the gas-phase dissociative ionization e⁻ + InMe2(CF3) → InMe2 + CF3⁺ + 2 e⁻ was studied in ωB97M-V//ωB97X-D3(BJ) (remark: not checked against measurements), where its thermochemical threshold energy at 0 K equals 11.81 eV.
Iron substituting for silicon in 4H-SiC (4H phase, 1×10^20 cm^-3 neutral defects on hexagonal Si sites, average over crystal directions) was studied in HSE06 (partly with r²SCAN force constants) + T-matrix and Boltzmann transport (remark: the same calculation in r2SCAN missed its lab check; from a small supercell, whose images affect the defect strongly), where its lattice thermal conductivity at 200 K equals 488 W/(m K), its lattice thermal conductivity at 400 K equals 190 W/(m K) and its lattice thermal conductivity at 600 K equals 123 W/(m K).
Within B2GP-PLYP-D3(BJ)//ωB97X-D3(BJ), e + CoCl₂(AsH₃) → Cl + CoCl(AsH₃)+ + 2e (dissociative ionization, gas phase) (remark: not checked against measurements) is found to have a thermochemical threshold energy at 0 K of 11.02 eV.
gaseous VCl3I (name: trichloroiodovanadium) was studied in binary-encounter-Bethe (BEB) theory on Hartree-Fock orbitals with an ωB97M-V threshold (remark: not checked against measurements; its ionization threshold is unsure; Hartree-Fock's electronic state may differ from DFT's), where its peak total electron-impact ionization cross section equals 16.4 Å² and its electron energy at the peak of the ionization cross section equals 68 eV.
Within transition-state theory on r²SCAN+rVV10 (no better than guessing on published processes), the initial uptake of tricarbonyl(trimethylenemethane)ruthenium after the inhibitor trimethoxy(propyl)silane (100 Pa; a layer with a one-molecule gap in each cell wherever it stays) on bare TiN(100) surface versus an amorphous SiO₂ surface with 4.1 OH per nm² (precursor partial pressure 10 Pa) (remark: this method missed its lab check on sticking probabilities; first steps on ideal surfaces, not a film's selectivity; one patch of a glass that a learned potential made; the limits are for a further step that takes 1 s or no time; the reference surface relaxed to a lower form; the slab has a lower form; this approach missed its lab check on selectivity) is found to have a lower limit of log10 of the uptake rate on TiN(100) over that on SiO2 (250 °C) of 3.7, a lower limit of log10 of the uptake rate on TiN(100) over that on SiO2 (350 °C) of 1.2, a upper limit of log10 of the uptake rate on TiN(100) over that on SiO2 (250 °C) of 8.7 and a upper limit of log10 of the uptake rate on TiN(100) over that on SiO2 (350 °C) of 10.1.
Within optB88-vdW//rev-vdW-DF2, the dissociation of adsorbed Al(CH₃CH(CH₂)CH₃)(CH₃O) into adsorbed Al(CH₃CH(CH₂)CH₃) and CH₃O on Al-terminated Al₃Ta(110) (remark: this method puts whole depositions too far uphill) is found to have a reaction energy (each species adsorbed separately) of 0.63 eV.
Within rev-vdW-DF2, the reaction cyclo[CH(O)CHCHCHCHCH]* + O* → cyclo[CCHCH(O)CHCHCH]* + OH* on Mo(321) (remark: not checked against measurements) is found to have a reaction energy (each species adsorbed separately) of 0.72 eV.
MoCl5 adsorbed on a full inhibitor layer of CF3C2H4SH (bound by CF3C2H4SH + NH2* → C3H4SF3* + NH3; 3.4 per nm²) on amorphous Si₃N₄ with 4.3 NH₂ and 4.3 NH per 100 Å² of surface (slab cell with a surface area of 1.16 nm²) was studied in transition-state theory on r²SCAN+rVV10 (remark: not checked against measurements; one patch of a glass that a learned potential made; the slab has a lower form; with estimated vibrations), where its Arrhenius activation energy of molecular desorption (400 °C) equals 0.52 eV, its log10 of the prefactor of molecular desorption in s⁻¹ (400 °C) equals 16.5, its log10 of the rate constant of molecular desorption in s⁻¹ (250 °C) equals 11.5 and its log10 of the rate constant of molecular desorption in s⁻¹ (400 °C) equals 12.6.